SiMe3(NMe2) adsorbed on bare rutile GeO2(110), coverage 0.93 per nm², intact by r²SCAN+rVV10 (remark: at best metastable, as a reacted form is lower in r2SCAN+rVV10) -> sum of the net atomic Bader charges over the adsorbate 0.27 e, VL shift upon adsorption -1.73 eV
amorphous mixed oxide of indium, gallium and zinc in the atomic proportions 1:1:2, O atom (bonded to 4 Zn; 3.15 Å from the defect) at interstitial H (charge +1; as a hydroxyl; nearest metals Ga at 2.4 Å, Zn at 2.5 Å, Ga at 2.7 Å, Zn at 2.8 Å and In at 2.9 Å) by r²SCAN (remark: not checked against measurements; a learned potential made the glass; without the cell's charged background, about 0.2 eV higher per unit of positive charge; with the core hole its sign may differ) -> O 1s BE shift (initial state only) vs. mean O BE of the defect-free film -0.38 eV, defect-induced initial-state shift in the O 1s binding energy of the same atom 0.06 eV
reaction cyclo[CH(SiH₃)CHCHCHCH]* → cyclo[CH(SiH₂)CHCHCHCH]* + H* on Si-terminated ZrSi₂(021) (axes c < a < b) by optB88-vdW//rev-vdW-DF2 (remark: not checked against measurements) -> ΔEr (each adsorbed species calculated separately) -0.66 eV
tetragonal P42/nmc Hf₀.₇₅Zr₀.₂₅O₂ with Sr substituting 3.12% of the cation sites and charge-compensating vacancies on 1.56% of the O sites, zero pressure, one Hf₂₃Zr₈SrO₆₃ SQS by r²SCAN (remark: the same calculation in r2SCAN+rVV10 missed its lab check; the tetragonal cell is distorted, and is tetragonal only on average) -> energy relative to the polar orthorhombic Pca2_1 phase 34.7 meV per formula unit